Al2Sr3Ge4(100) slab [C2/m, No. 12], terminated by half a layer of Sr over SrGe
functional: r2SCAN meta-GGA
tensile surface stress averaged over directions: 0.4 N/m

diamond (C), C vacancy migration, path: the easiest
functional: r2SCAN on a learned potential's paths
migration barrier: 2.83 eV

GaPt2Zr2Sb [I-42d, No. 122], O_Sb, in the growth regime where the defect forms most readily
functional: r2SCAN with HSE06 band edges
remark: further charges may be stable
formation energy with Fermi level in mid gap: 4.98 eV

Ca5(BO3)3F [Cm], Li on Ca's site, site 4b at 0.23 0.18 0.64
functional: r2SCAN with HSE06 band edges
remark: further charges may be stable
unpaired electrons (charge 0): 1
unpaired electrons (charge -1): 0.00